Calculations on Na3O3SV (R3c) with r²SCAN yield an average on-site force constant of Na of 45 N/m, an average on-site force constant of V of 752 N/m, an average on-site force constant of O of 235 N/m and an average on-site force constant of S of 118 N/m.

Calculations on AsCrO6Sr (P312) with r2SCAN+U yield a minimum As–O interatomic distance of 1.83 Å, a minimum Cr–O interatomic distance of 1.86 Å and a minimum Sr–O interatomic distance of 2.54 Å.